bare monoclinic HfO2(-111), one impact of a neutral 25 eV He atom, incident along the normal, on a line that passes 0.80 Å from O 1.2 Å below the top and 1.59 Å from Hf 1.2 Å below the top, slab at 0 K by r²SCAN molecular dynamics (remark: the total energy wasn't well conserved; one trajectory, not a mean) => highest recoil energy among the slab's oxygen atoms 3.18 eV, highest recoil energy among the slab's hafnium atoms 0.79 eV
initially bare TiN(100), after 5.6 exchanges per nm² of N for O, one impact of a neutral 25 eV Ar atom, perpendicular impact, aimed 1.02 Å laterally from a surface O at the very top and 1.35 Å from a Ti atom 0.2 Å beneath the top, 0 K slab by r²SCAN molecular dynamics (remark: one trajectory, not a mean) => highest recoil energy among the slab's oxygen atoms 5.08 eV
amorphous SiO2 bearing 2.1 trimethylsiloxy (OSiMe3) groups and 2.1 OH groups per nm², one impact of a neutral 50 eV Ar atom, incident along the surface normal, aim point 0.1 Å from the topmost Si, trajectory 1.55 Å from one H (1.8 Å above the top) and 1.67 Å from another H (1.9 Å above the top), T = 0 K by r²SCAN molecular dynamics (remark: the total energy wasn't well conserved; one trajectory, not a mean; a learned potential made the glass) => highest recoil energy among the slab's oxygen atoms 13.64 eV, highest recoil energy among the slab's silicon atoms 15.98 eV, highest recoil energy among the slab's hydrogen atoms 1.25 eV, highest recoil energy among the slab's carbon atoms 4.57 eV